nickeline (NiAs) (P63/mmc), +2.25% biaxial strain in the (0001) plane
functional: DFT-LDA
average DOS within approximately ±0.2 eV of the Fermi level: 0.609 states/eV per atom
average v_F: 5.230 10⁵ m/s
E_strain: 10.09 meV per atom
average in-plane stress (σ_xx + σ_yy)/2 (tensile > 0): 5.210 GPa

MnPdP (P-62m), spins parallel
functional: AM05
average DOS within approximately ±0.2 eV of the Fermi level: 0.776 states/eV per atom
spin polarization ratio near the Fermi energy: -24.12 %
highest spin moment of any atom: 2.905 μ_B

PdIn5 (P4/mmm), +0.75% uniaxial strain along [110]
functional: DFT (PBEsol)
average DOS within approximately ±0.2 eV of the Fermi level: 0.380 states/eV per atom
E_strain: 0.203 meV per atom
uniaxial stress (tension positive): 0.345 GPa

PdS2 (Pnnm)
functional: DFT-LDA
average DOS within approximately ±0.2 eV of the Fermi level: 0.528 states/eV per atom

YGaGe (P63/mmc, No. 194)
functional: WC
average DOS within approximately ±0.2 eV of the Fermi level: 0.316 states/eV per atom

In2AlS4 (I-4, No. 82)
functional: DFT (r2SCAN)
average DOS within approximately ±0.2 eV of the Fermi level: 0.338 states/eV per atom

VNi7 (P-6m2, No. 187)
functional: LDA (VWN)
average DOS within approximately ±0.2 eV of the Fermi level: 1.519 states/eV per atom

TlRhSe2 (R-3m)
functional: DFT (r2SCAN)
average DOS within approximately ±0.2 eV of the Fermi level: 0.304 states/eV per atom
average v_F: 3.468 10⁵ m/s
Voigt–Reuss–Hill shear modulus: 22.71 GPa
Hill-averaged Young's modulus: 60.52 GPa
c11: 118.9 GPa
c12: 43.37 GPa